DFT results

formula & space group & system & method & remark & result \\
\hline
rhombohedral KNa$_{2}$Hg$_{3}$SbP & R3m, rhombohedral & - & BEEF-vdW & - & formation energy 0.04 eV/atom \\
orthorhombic Mo$_{2}$AlNi & Cmmm, orthorhombic & - & PBEsol+SOC & - & highest spin moment of any atom 0.140 μB; maximum on-site orbital magnetic moment (absolute value) 0.006 μB \\
monoclinic InSbTe$_{2}$Se & P2$_{1}$/m, monoclinic & - & sX-LDA & - & volume per atom 32.6 Å³ per atom \\
Cd2Mg3ZnSe6 & P1 & - & GGA-PBEsol & - & directionally averaged hole effective mass (harmonic mean) 0.379 m_e; Voigt–Reuss–Hill shear modulus 16.60 GPa; aggregate Young's modulus Y (VRH) 44.94 GPa; Hill-averaged Poisson ratio 0.354; speed of sound (longitudinal, polycrystalline) 4.066 km/s \\
InSnO3 & P-31m & - & HISS & - & calculated energy gap 3.03 eV \\
Bi2PS & R-3m & - & GGA-PBEsol & - & min. optical phonon freq. at Γ (imag. as negative) 64.22 1/cm \\
LiBiS2 & R-3m & -0.75% biaxial strain in the (0001) plane & r²SCAN & - & volume per atom 21.2 Å³ per atom \\
hexagonal RhSb & P6$_{3}$/mmc, hexagonal & - & HISS & without LO-TO splitting & top zone-centre optical mode 260 1/cm \\